Simulation summary

Compound  Space group  Case  Functional  Remark  Result  experimental value
AgCdI₃ (silver cadmium iodide)  C2/m, #12  -  rVV10  -  energy of formation -0.71 eV/atom  -
BaMg₂As₂ (barium magnesium arsenide)  I4/mmm, #139  -  OFR2  -  volume 25.0 Å³/atom  -
B20 PtAl  P213  +2.4% uniaxial strain along [111]  GGA-PBEsol  -  volume 14.5 Å³/atom  -
ordered Cs₀.₅K₀.₅BeBr₃  Cm, #8  -  MS1  -  volume 34.5 Å³/atom  -
Cd₂Zn₄S₃Te₃  P3m1, #156  -  SG4  without LO-TO splitting  top optical phonon 321 cm-1  -
chalcopyrite CuGaSe2  I-42d  at 1 GPa  r²SCAN0  -  calculated smallest direct gap 2.311 eV  CuGaSe2 (chalcopyrite, I-42d) at ambient pressure: band gap = 1.68 eV (300 K)
GaGe  Cm  -  GGA-PBEsol  -  density of states within about 0.2 eV of the Fermi level 0.241 states/eV per atom; mean Fermi velocity 9.734 10⁵ m/s  -
intermetallic SrMgAgSn₂  I-4m2, #119  uniaxial [001] strain of +3%  GGA-PBEsol  without LO-TO splitting  top optical phonon 230 cm-1  -
intermetallic IrCuAl₂  Fm-3m, #225  -  MACE-MPA-0 (machine-learned potential)  -  lowest optical phonon at the zone centre (negative if imaginary) 93.87 cm⁻¹  -
ordered HgSe₀.₂₅Te₀.₇₅  Amm2, #38  -  r²SCAN  -  calculated band gap 0.00 eV  -
1T-hafnium disulfide  -  -  r²SCAN+rVV10  -  volume 22.2 Å³/atom  -
Mg3ZnO4  P4/nmm  -2.25% biaxial strain in the (001) plane  GGA-PBEsol  without LO-TO splitting  top optical phonon 638 cm-1  -
InGa3P3As  P3m1  -  DFT-LDA  -  volume 21.6 Å³/atom  -
Ga₃P₂As  P3m1, #156  using the Al₃P₂As cell parameters  HSE12  -  calculated band gap 2.34 eV  -
KB₃S₅  P1, #1  uniaxial [010] strain of +1.2%  HSE  -  volume 21.6 Å³/atom  -
RuSe2  P42/mnm  -  GGA-PBEsol  -  density of states within about 0.2 eV of the Fermi level 0.479 states/eV per atom  -
ordered In₀.₅Al₀.₅P₀.₅Sb₀.₅  Pmm2, #25  -  B3LYP  -  volume 28.1 Å³/atom  -
WSe₂ (tungsten diselenide)  P4₂/mnm, #136  -  AM05  -  density of states within about 0.4 eV of the Fermi level 0.633 states/eV per atom  -
CaAl₂Se₃S  Ccc2, #37  -  GGA-PBEsol  -  static permittivity 12.5  -
Ga3Te2  C2/m  -  r²SCAN  -  density of states within about 0.4 eV of the Fermi level 0.300 states/eV per atom; highest zone-centre vibration of the computed cell 143.6 cm⁻¹  -
Cs₂HgGeSe₄  I-4, #82  -  GGA-PBEsol  -  volume 33.5 Å³/atom  -
intermetallic MgScIrPt  F-43m, #216  -  HSE  doubtful  density of states within about 0.2 eV of the Fermi level 0.218 states/eV per atom  -
Ti₂BTe  R-3m, #166  using the Hf₂BTe cell parameters  PET-OMat-S (machine-learned potential)  without LO-TO splitting  top optical phonon 458 cm-1  -
SrCaSnO₄ (strontium calcium tin oxide)  Pmc2₁, #26  -  r²SCAN+D3(BJ)-ATM  -  static permittivity 11.6  -
CsCl₃ (cesium chloride)  R-3m, #166  -  r²SCAN  -  energy of formation -1.25 eV/atom  -
ordered InP₀.₄Sb₀.₆  Imm2, #44  -  HISS+SOC  -  calculated band gap 0.46 eV  -
ordered Hf₀.₅Ti₀.₅Se₂  P2/m, #10  (100) biaxial strain, ε = -2%  HSE06+D3(BJ)  -  volume 21.3 Å³/atom  -
LuInP₂O₈  I-4m2, #119  -  PET-OMAD-S (machine-learned potential)  -  volume 11.3 Å³/atom  -
Cs4Ca2TeS3  Cm  -  GGA-PBEsol  -  volume 39.4 Å³/atom  -
Ta5Cu  P2/m  -  PBEsol+SOC  -  density of states within about 0.4 eV of the Fermi level 0.812 states/eV per atom  -
RhAu2Zn3  P4/mmm  -  r²SCAN  -  energy of formation -0.32 eV/atom  -
RaCd₂Sb₂ (radium cadmium antimonide)  P-3m1, #164  at 4 gigapascals  HSE  without LO-TO splitting  top optical phonon 153 cm-1  -